crystal  space group  system  theory  remark  result
Cs₄Ag₂CuAuTe₄  No. 44  -  HSE12s  -  atomic volume 37.1 Å^3/atom
SnHg₃S₄  No. 215  -  HSE06 hybrid DFT  -  formation energy from the elements -0.19 eV atom⁻¹
BaPtH4  Immm  -  DD-PBE0  -  computed smallest valence-to-conduction band gap at the same k-point 3.597 eV
MoAs₂  No. 12  at 10 gigapascals  DFT-LDA  -  DOS within ~0.2 eV of EF 0.324 states/eV per atom
BaCd2AgGe  I4mm  -  DFT (PBEsol)  -  atomic volume 24.4 Å^3/atom
MgIn₂Se₄  No. 111  -  r2SCAN meta-GGA  -  atomic volume 28.7 Å^3/atom
Ca₂SnSb₂  No. 71  -  MACE-MPA-0 (machine-learned potential)  -  lowest optical-branch frequency at the BZ center (negative for an imaginary mode) 57.48 1/cm
Rb₂Ag₂SeTe  No. 187  -3% equibiaxial strain in (101̄0), other strain components zero  DFT-LDA  without LO-TO splitting  highest Γ-point phonon frequency 201 1/cm
NaTlSeTe  No. 24  lattice parameters set to NaInSeTe values  MN12-SX  -  computed smallest valence-to-conduction band gap at the same k-point 1.442 eV
Sc₃Se₂O₂  No. 12  -  DFT (PBEsol)  without LO-TO splitting  highest Γ-point phonon frequency 412 1/cm
SnGeS₄  No. 82  -  r2SCAN meta-GGA  -  maximum phonon frequency at Γ (simulation cell) 410.1 1/cm; ΔH_mix relative to GeS₂ (I4̄2d) and SnS₂ (I4̄2d) -4.272 meV/atom
Ag2GaAlO4  I-4  -  DFT (PBEsol)  doubtful: the cell is unstable against strain in DFT  elastic stiffness constant C11 138.2 GPa; elastic stiffness constant C12 137.4 GPa; elastic stiffness constant C13 107.5 GPa; elastic stiffness constant C33 126.7 GPa; elastic stiffness constant C44 -7.76 GPa
Sc₂GaAl₃  No. 25  -  HSE06 hybrid DFT  -  computed electronic band gap 0.00 eV
Mn₃Mo  No. 71  -  DFT (PBEsol)  -  longest Mo bond length in the first coordination shell 3.055 Å
AgInGeTe4  I-4  -  r2SCAN meta-GGA  -  incompressibility 25 GPa
Al₅PAs₂Sb₂  No. 44  -  DFT (PBEsol)  doubtful  static εr 12.4